DFT results

| Crystal | Symmetry | Case | Method | Result | experimental value |
|---|---|---|---|---|---|
| Mg2PdAg | Cmmm, #65 | mercury substituting for silver (Hg_Ag), under +1.2% of biaxial strain in the (110) plane, 1 in 8 | GGA-PBE | lattice constant a 4.554 Å; lattice parameter b 4.627 Å; c-axis length 6.722 Å; mean distance between the dopant and its 14 nearest neighbours 3.101 Å; change in average atomic volume 0.336 % | - |
| Cd3MnS4 | I-42m, #121 | - | GGA-PBE | lattice constant a 5.837 Å; c-axis length 11.63 Å | - |
| PdTe2 (palladium ditelluride) | P-3m1, #164 | molybdenum substituting for palladium (Mo_Pd), under -1% of biaxial strain in the (0001) plane, 25% Mo | GGA-PBEsol | lattice constant a 3.998 Å; c-axis length 5.316 Å; mean distance between the dopant and its 6 nearest neighbours 2.690 Å; change in average atomic volume 3.525 % | - |
| TiCoSi | P31m | As substituting for Si (next to 3 Co and 6 Ti), 1 in 9 | GGA-PBE | lattice constant a 6.043 Å; c-axis length 3.707 Å; mean distance between the dopant and its 9 nearest neighbours 2.528 Å; change in average atomic volume 0.444 % | - |
| ordered Mg0.25Cd0.25Zn0.5S | P3m1, #156 | mercury substituting for cadmium (Hg_Cd), 1 in 4 | r²SCAN | lattice constant a 3.936 Å; c-axis length 12.98 Å; mean distance between the dopant and its 4 nearest neighbours 2.525 Å; change in average atomic volume 0.124 % | - |
| PbGe | F-43m, #216 | carbon substituting for germanium (C_Ge), 1 in 16 | GGA-PBE | lattice constant a 6.381 Å; mean distance between the dopant and its 4 nearest neighbours 2.408 Å; change in average atomic volume -3.125 % | - |
| SnGe7 | P3m1 | In substituting for Sn, 1 in 4 | GGA-PBEsol | lattice constant a 4.083 Å; c-axis length 13.46 Å; mean distance between the dopant and its 4 nearest neighbours 2.580 Å; change in average atomic volume -0.269 % | - |
| HfAu2 | I4/mmm, #139 | aluminum substituting for hafnium (Al_Hf), 1 in 9 | GGA-PBEsol | lattice constant a 3.515 Å; c-axis length 8.609 Å; mean distance between the dopant and its 10 nearest neighbours 2.853 Å; change in average atomic volume -0.700 % | - |
| MnCoSb4 | P2/m | - | GGA-PBE | lattice constant a 5.734 Å; lattice parameter b 3.397 Å; c-axis length 6.564 Å; crystallographic density D_x 7.804 g/cm3; average nearest-neighbour interatomic distance 2.571 Å; interaxial angle β in the conventional cell 90.03 deg | - |
| PdNiGeSi | Pmm2, #25 | tin substituting for germanium (Sn_Ge), 25% Sn | GGA-PBEsol | lattice constant a 3.318 Å; lattice parameter b 3.318 Å; c-axis length 5.035 Å; mean distance between the dopant and its 10 nearest neighbours 2.694 Å; change in average atomic volume 3.310 % | - |
| In2CS | P3m1, #156 | titanium substituting for indium (Ti_In) (4-fold site), under +1% of biaxial strain in the (0001) plane (on the ordered crystal's own axes), 1 in 18 | GGA-PBEsol | lattice constant a 3.828 Å; c-axis length 6.533 Å; average nearest-neighbor distance at the doped site 1.927 Å; change in average atomic volume -0.829 % | - |
| ordered ZnS0.5Se0.5 | P-4m2, #115 | tellurium substituting for sulfur (Te_S), 1 in 8 | GGA-PBE | lattice constant a 3.983 Å; c-axis length 5.635 Å; mean distance between the dopant and its 4 nearest neighbours 2.617 Å; change in average atomic volume 2.452 % | - |
| YIn3N4 | Pmmm, #47 | - | GGA-PBEsol | lattice constant a 3.337 Å; lattice parameter b 4.751 Å; c-axis length 6.574 Å | - |
| Li3Bi (trilithium bismuthide) | Immm, #71 | - | r²SCAN | lattice constant a 4.743 Å; lattice parameter b 4.746 Å; c-axis length 6.685 Å; crystallographic density D_x 5.071 g/cm3; average nearest-neighbour interatomic distance 2.901 Å; average distance from Bi to its 8 nearest neighbors 2.902 Å | Li3Bi (cubic, Fm-3m): density 5.03 g/cm³ (X-ray) |
| RbBe2BO3F2 | R32, #155 | - | GGA-PBE | lattice constant a 4.475 Å; c-axis length 20.52 Å | a = 4.434, c = 19.758 Å (R32, single crystal, X-ray diffraction) |
| Hf4Nb2CN5 | P-3m1, #164 | - | GGA-PBEsol | lattice constant a 3.081 Å; c-axis length 16.29 Å | - |
| Ge3Si5 | Cm | Al substituting for Ge (site 3 of 3), 16.7% Al | GGA-PBE | lattice constant a 13.13 Å; lattice parameter b 3.938 Å; c-axis length 6.858 Å; mean distance between the dopant and its 4 nearest neighbours 2.458 Å; change in average atomic volume 0.771 % | - |
| KLiTe | P4/nmm, #129 | cobalt substituting for lithium (Co_Li), under +1.5% of biaxial strain in the (001) plane, 25% Co | GGA-PBEsol | lattice constant a 4.849 Å; c-axis length 7.401 Å; mean distance between the dopant and its 4 nearest neighbours 2.704 Å; change in average atomic volume -1.968 % | - |
| ordered In0.5Ga0.5Sb | P3m1, #156 | - | GGA-PBEsol | lattice constant a 4.453 Å; c-axis length 7.354 Å; crystallographic density D_x 5.629 g/cm3; average nearest-neighbour interatomic distance 2.698 Å; smallest interatomic separation 2.658 Å | - |
| ZrTiNbN3 | Imm2, #44 | - | GGA-PBEsol | lattice constant a 3.095 Å; lattice parameter b 4.387 Å; c-axis length 9.331 Å; crystallographic density D_x 7.182 g/cm3; average nearest-neighbour interatomic distance 2.157 Å; smallest interatomic separation 2.112 Å | - |
| InGaZnO4 (indium gallium zinc oxide) | R3m, #160 | cadmium substituting for zinc (Cd_Zn), 1 in 7 | GGA-PBE | lattice constant a 3.366 Å; c-axis length 26.28 Å; mean distance between the dopant and its 4 nearest neighbours 2.196 Å; change in average atomic volume 1.273 % | - |
| SnSi2 | I-4m2, #119 | - | r²SCAN | lattice constant a 4.107 Å; c-axis length 17.51 Å; crystallographic density D_x 3.934 g/cm3; average nearest-neighbour interatomic distance 2.493 Å; minimum pair distance r_min (H atoms omitted) 2.419 Å | - |
| Sr2CaF6 | P-3m1, #164 | - | DFT-LDA | lattice constant a 3.938 Å; c-axis length 9.610 Å; crystallographic density D_x 4.237 g/cm3; average nearest-neighbour interatomic distance 2.368 Å; smallest interatomic separation 2.281 Å | - |
| ordered Si0.5Ge0.375Sn0.125 | R3m, #160 | gallium substituting for tin (Ga_Sn), 1 in 4 | GGA-PBE | lattice constant a 4.019 Å; c-axis length 39.67 Å; mean distance between the dopant and its 4 nearest neighbours 2.443 Å; change in average atomic volume -1.507 % | - |